Calculated properties

compound & space group & case & functional & remark & result \\
\hline
α-quartz silicon dioxide & - & C$_{\mathrm{O}}$ defect, total magnetic moment 1 μB for q = +1 and 2 μB for q = 0, metastable configuration at q = 0 & DD-r2SCAN & one charge is never the lowest (negative U); such values missed their lab check & Franck–Condon energy E$_{FC}$ in final charge state +1, from the ground-state geometry of initial charge state 0 2.58 eV; Franck–Condon energy E$_{FC}$ in final charge state 0, from the ground-state geometry of initial charge state +1 3.31 eV \\
monoclinic HfO2 & P21/c & Zr on Hf's site next to a vacancy of O, on the O site with 4 Hf neighbours at a mean 2.20 Å, net spin 1 μB at charge -1 and 0 μB at charge -2 & HSE06 & the spin is unsure; such values missed their lab check & Franck–Condon energy E$_{FC}$ in final charge state -1, from the ground-state geometry of initial charge state -2 0.69 eV; HR factor, q = -1, starting at the q = -2 geometry 17; effective phonon frequency ħΩ for charge state -1 in the -1/-2 configuration coordinate diagram 30 meV; Franck–Condon energy E$_{FC}$ in final charge state -2, from the ground-state geometry of initial charge state -1 0.59 eV; HR factor, q = -2, starting at the q = -1 geometry 14; effective phonon frequency ħΩ for charge state -2 in the -1/-2 configuration coordinate diagram 29 meV \\
β-silicon nitride & No. 176 & N$_{\mathrm{i}}$ defect, total magnetic moment 1 μB for q = 0 and 0 μB for q = -1, metastable configuration at q = -1 & DD-r2SCAN & such values missed their lab check & Franck–Condon energy E$_{FC}$ in final charge state 0, from the ground-state geometry of initial charge state -1 1.04 eV; HR factor, q = 0, starting at the q = -1 geometry 12; effective phonon frequency ħΩ for charge state 0 in the 0/-1 configuration coordinate diagram 81 meV; Franck–Condon energy E$_{FC}$ in final charge state -1, from the ground-state geometry of initial charge state 0 1.02 eV; HR factor, q = -1, starting at the q = 0 geometry 12; effective phonon frequency ħΩ for charge state -1 in the 0/-1 configuration coordinate diagram 77 meV \\